ωB97M-V/C-PCM//B3LYP-D4 run on aqueous cleavage of the Si-F bond of Si(OSiH3)(OH)2-F (a cluster model of fluorinated SiO2) by water, 3 further explicit waters, in pure water, associative path (remark: this method missed its lab check) finished: Gibbs energy of the product complex relative to the separated reactants (25 °C) = 32.2 kJ/mol
LC-ωPBE-D3(BJ)/SMD//B3LYP-D4 run on the aqueous cleavage of the Ga-O bond of Ga(OH)2(H2O)-OIn(OH)2(H2O) (a cluster model of an oxide of In, Ga, Zn or Sn, such as IGZO or ITO) by oxalic acid, 3 further explicit waters, etchant at 1 mol/L, a path on which the metal first binds the new group (remark: this method missed its lab check; includes the metal's uptake of water; the metal may hold too few waters; forms with a further bridge, which can be much lower, were left out) finished: Gibbs energy of the product complex relative to the separated reactants (25 °C) = -25.9 kJ/mol
PBE0-D3(BJ)/SMD//B3LYP-D4 run on HF-mediated Si–N bond scission in the SiBN model cluster Si(NH2)3-NHBH2 in water, 3 further explicit waters, etchant at 1 mol/L, associative path (remark: this method missed its lab check) finished: Gibbs energy of the product complex relative to the separated reactants (25 °C) = -86.2 kJ/mol
LC-ωPBE-D3(BJ)/SMD//B3LYP-D4 run on aqueous Si etch reaction in which water assisted by the F⁻ ion splits the Si-Si bond of the model cluster SiH(SiH3)2-SiH3, 3 further explicit waters, etchant at 1 mol/L, associative path (remark: this method missed its lab check) finished: Gibbs energy of the product complex relative to the separated reactants (25 °C) = -15.8 kJ/mol
ωB97M-V/C-PCM//B3LYP-D4 run on breaking of the silicon-silicon bond in SiH2(OH)-Si(OH)3 (a molecular model of silicon) by liquid water, 3 further explicit waters, in pure water, associative path (remark: this method missed its lab check) finished: Gibbs energy of the product complex relative to the separated reactants (25 °C) = -117.9 kJ/mol
LC-ωPBE-D3(BJ)/SMD//B3LYP-D4 run on HF2⁻-induced splitting of Ge(OH)3-OGe(OH)3 (GeO2 model cluster) at its Ge–O bond under aqueous conditions, 3 further explicit waters, etchant at 1 mol/L, associative path (remark: this method missed its lab check) finished: Gibbs energy of the product complex relative to the separated reactants (25 °C) = 16.2 kJ/mol
r2SCAN-D4/SMD//B3LYP-D4 run on Si–O hydrolysis (cluster: Si(OSiH3)2(OH)-OSiH3, model for: SiO2, reagent and solvent: water), 3 further explicit waters, in pure water, associative path (remark: this method missed its lab check) finished: Gibbs energy of the product complex relative to the separated reactants (25 °C) = 18.7 kJ/mol
r2SCAN-D4/SMD//B3LYP-D4 run on acid hydrolysis of the Ge–O bond in the GeO2 cluster model GeCl2(OH)-OGeH3 by aqueous H3O⁺, 3 further explicit waters, etchant at 1 mol/L, associative path (remark: this method missed its lab check) finished: Gibbs energy of the product complex relative to the separated reactants (25 °C) = 32.6 kJ/mol